Within r2SCAN+SOC, BaRhAl₆ (#123) is found to have an electronic density of states near the Fermi level (within about 0.4 eV) of 0.363 states/eV per atom.